First-principles data

CuYP₂Se₆ monolayer, CuInP₂S₆ structure type, uniform polarization reversal at fixed lattice, starting with the dipole pointing up, s is the path length over all atoms by r2SCAN+rVV10 (remark: not checked against measurements) → vacuum-to-vacuum electrostatic potential step (top minus bottom, s = 0.23 Å) 0.34 V, vacuum-to-vacuum electrostatic potential step (top minus bottom, s = 0.48 Å) 0.29 V, vacuum-to-vacuum electrostatic potential step (top minus bottom, s = 0.69 Å) 0.24 V, vacuum-to-vacuum electrostatic potential step (top minus bottom, s = 1.04 Å) 0.14 V, vacuum-to-vacuum electrostatic potential step (top minus bottom, s = 1.5 Å) 0.07 V, vacuum-to-vacuum electrostatic potential step (top minus bottom, s = 1.8 Å) 0.00 V